First-principles data

Compound  System  Theory  Remark  Result
reaction of HCl with ScCl<sub>2</sub>(H<sub>2</sub>O)–OSc(OH)<sub>2</sub>(H<sub>2</sub>O) (model compound for Sc<sub>2</sub>O<sub>3</sub>) that cleaves the Sc–O linkage in aqueous solution  3 extra explicit H2O, [preassociated etchant] = 1 M, via initial coordination of the entering group to the metal  r2SCAN-D4/SMD//B3LYP-D4  this method missed its lab check; the change with temperature is unreliable; the metal has fewer neighbors than in many solids, so may react far more easily than its film; the metal may hold too few waters; ωB97M-V's barriers on metals are below measured ones; forms with a further bridge, which can be much lower, were left out  log10 k (Eyring, per bond, k in s⁻¹, 80 °C, 1 M preassociated etchant) 5.1
the aqueous cleavage of the Si-O bond of Si(OSiH3)2(NH2)-OSiH3 (a cluster model of silicon oxynitride) by H3PO4  3 further explicit waters, etchant at 1 mol/L, associative path  LC-ωPBE-D3(BJ)/SMD//B3LYP-D4  this method missed its lab check; the change with temperature is unreliable; probably overstates the barrier, as another protonated group would leave first; rough, as its top isn't a saddle  log10 of the Eyring rate constant per bond (s⁻¹) at 80 °C and 1 M etchant 5.3
cleavage of the Si–O bond by aqueous F⁻ in the Si(OH)<sub>2</sub>F-OSiH<sub>3</sub> cluster model of SiO<sub>2</sub>  4 extra explicit H2O, [etchant] = 1 M, associative pathway  r2SCAN-D4/SMD//B3LYP-D4  this method missed its lab check; the change with temperature is unreliable  log10 of the Eyring rate constant per bond (s⁻¹) at 80 °C and 1 M etchant 4.5
Si-N cleavage reaction in silicon nitride wet etching by aqueous HF<sub>2</sub>⁻ (model cluster Si(OH)<sub>3</sub>-NHSiH<sub>3</sub>)  4 extra explicit H2O, [etchant] = 1 M, associative pathway  r2SCAN-D4/SMD//B3LYP-D4  this method missed its lab check; the change with temperature is unreliable; ωB97M-V's Si-N barriers are far below those from measured etch rates  log10 of the Eyring rate constant per bond (s⁻¹) at 80 °C and 1 M etchant 5.7
Si–N bond-breaking reaction with two HF in aqueous etching of SiCN, modeled by the Si(CH<sub>3</sub>)<sub>3</sub>-NHSiH<sub>3</sub> cluster  associative reaction path, 1 M etchant as a preformed complex, 3 added explicit waters  LC-ωPBE-D3(BJ)/SMD//B3LYP-D4  this method missed its lab check; the change with temperature is unreliable; ωB97M-V's Si-N barriers are far below those from measured etch rates  log10 k (Eyring, per bond, k in s⁻¹, 80 °C, 1 M preassociated etchant) 6.3
reaction of H<sub>3</sub>PO<sub>4</sub> with Si(OH)F<sub>2</sub>–OSiH<sub>3</sub> (model compound for SiO<sub>2</sub>) that cleaves the Si–O linkage in aqueous solution  etchant 1 mol dm⁻³, 1 additional explicit solvent water, associative mechanism  ωB97M-V/C-PCM//B3LYP-D4  this method missed its lab check; the change with temperature is unreliable  log10 of the Eyring rate constant per bond (s⁻¹) at 80 °C and 1 M etchant 2.5; log10 of the Eyring rate constant per bond (s⁻¹) at 160 °C and 1 M etchant 2.7
the aqueous cleavage of the Si-O bond of Si(OH)3-OSi(NH2)3 (a cluster model of silicon oxynitride) by water  3 further explicit waters, in pure water, associative path  ωB97M-V/C-PCM//B3LYP-D4  this method missed its lab check; the change with temperature is unreliable  log10 k (Eyring, per bond, k in s⁻¹, 80 °C, pure water) -1.2; log10 k (Eyring, per bond, k in s⁻¹, 160 °C, pure water) -0.5
cleavage of the V–O bond by aqueous F⁻ in the VO(OH)<sub>2</sub>-OVO(OH)<sub>2</sub> cluster model of V<sub>2</sub>O<sub>5</sub>  3 additional explicit water molecules, 1 M etchant, pathway in which the metal first binds the incoming group  PBE0-D3(BJ)/SMD//B3LYP-D4  this method missed its lab check; the change with temperature is unreliable; the vibrations don't confirm a saddle; the metal has fewer neighbors than in many solids, so may react far more easily than its film; the metal may hold too few waters; ωB97M-V's barriers on metals are below measured ones; forms with a further bridge, which can be much lower, were left out  log10 of the Eyring rate constant per bond (s⁻¹) at 80 °C and 1 M etchant 4.1
aqueous cleavage of the Zn-O bond of Zn(OH)(H<sub>2</sub>O)<sub>2</sub>-OZn(OH)(H<sub>2</sub>O)<sub>2</sub> (a cluster model of an oxide of In, Ga, Zn or Sn, such as IGZO or ITO) by oxalic acid  3 additional explicit water molecules, 1 M etchant, pathway in which the metal first binds the incoming group  LC-ωPBE-D3(BJ)/SMD//B3LYP-D4  this method missed its lab check; the change with temperature is unreliable; the metal has fewer neighbors than in many solids, so may react far more easily than its film; the metal may hold too few waters; ωB97M-V's barriers on metals are below measured ones; forms with a further bridge, which can be much lower, were left out  log10 of the Eyring rate constant per bond (s⁻¹) at 80 °C and 1 M etchant 8.5
aqueous-phase scission of the silicon–oxygen bond in Si(OH)<sub>2</sub>F-OSiH<sub>3</sub> (a molecular model for SiO<sub>2</sub>) by the HF<sub>2</sub>⁻ ion  2 extra explicit H2O, [etchant] = 1 M, associative pathway  LC-ωPBE-D3(BJ)/SMD//B3LYP-D4  this method missed its lab check; the change with temperature is unreliable; rough, as its top isn't a saddle  log10 of the Eyring rate constant per bond (s⁻¹) at 80 °C and 1 M etchant 5.8
reaction of H<sub>3</sub>O⁺(aq) with the Ga<sub>2</sub>O<sub>3</sub> model cluster Ga(OH)F(H<sub>2</sub>O)-OGa(OH)<sub>2</sub>(H<sub>2</sub>O) that hydrolyzes the Ga–O bond  3 extra explicit H2O, [etchant] = 1 M, hydrolysis pathway  LC-ωPBE-D3(BJ)/SMD//B3LYP-D4  this method missed its lab check; the change with temperature is unreliable; the metal has fewer neighbors than in many solids, so may react far more easily than its film; the metal may hold too few waters; ωB97M-V's barriers on metals are below measured ones; forms with a further bridge, which can be much lower, were left out  log10 of the Eyring rate constant per bond (s⁻¹) at 80 °C and 1 M etchant 5.0; log10 of the Eyring rate constant per bond (s⁻¹) at 160 °C and 1 M etchant 5.8
Si–Si bond scission by HF<sub>2</sub>⁻ in water for the silicon model cluster Si(SiH<sub>3</sub>)F<sub>2</sub>–SiH<sub>3</sub>  2 extra explicit H2O, [etchant] = 1 M, associative pathway  r2SCAN-D4/SMD//B3LYP-D4  this method missed its lab check; the change with temperature is unreliable  log10 of the Eyring rate constant per bond (s⁻¹) at 80 °C and 1 M etchant 3.3
cleavage of the Si–N bond of the silicon nitride cluster model Si(OH)<sub>3</sub>-NHSiH<sub>3</sub> by HF in aqueous solution  4 extra explicit H2O, [etchant] = 1 M, associative pathway  r2SCAN-D4/SMD//B3LYP-D4  this method missed its lab check; the change with temperature is unreliable; ωB97M-V's Si-N barriers are far below those from measured etch rates  log10 of the Eyring rate constant per bond (s⁻¹) at 80 °C and 1 M etchant 4.7
reaction of H<sub>3</sub>O⁺(aq) with the InAs model cluster In(OH)<sub>2</sub>(H<sub>2</sub>O)-AsH<sub>2</sub> that hydrolyzes the In–As bond  3 extra explicit H2O, [etchant] = 1 M, hydrolysis pathway  ωB97M-V/C-PCM//B3LYP-D4  this method missed its lab check; the change with temperature is unreliable; the metal has fewer neighbors than in many solids, so may react far more easily than its film; the metal may hold too few waters; ωB97M-V's barriers on metals are below measured ones  log10 of the Eyring rate constant per bond (s⁻¹) at 80 °C and 1 M etchant -3.5; log10 of the Eyring rate constant per bond (s⁻¹) at 160 °C and 1 M etchant -0.5
the aqueous cleavage of the Zn-O bond of Zn(OH)(H2O)2-OZn(OH)(H2O)2 (a cluster model of an oxide of In, Ga, Zn or Sn, such as IGZO or ITO) by water (helped by NH3)  3 further explicit waters, etchant at 1 mol/L, hydrolysis  ωB97M-V/C-PCM//B3LYP-D4  this method missed its lab check; the change with temperature is unreliable; the metal has fewer neighbors than in many solids, so may react far more easily than its film; the metal may hold too few waters; ωB97M-V's barriers on metals are below measured ones; forms with a further bridge, which can be much lower, were left out  log10 of the Eyring rate constant per bond (s⁻¹) at 80 °C and 1 M etchant 4.0
Si(SiH<sub>3</sub>)<sub>3</sub>-H + HOCl reaction (aqueous Si-H oxidation, cluster model of Si)  3 additional explicit water molecules, 1 M etchant, single-step oxidation  r2SCAN-D4/SMD//B3LYP-D4  this method missed its lab check; another saddle is lower in this method; only the oxidant's O transfer was searched, and its Cl transfer may be much faster  log10 of the Eyring rate constant per bond (s⁻¹) at 25 °C and 1 M etchant -2.0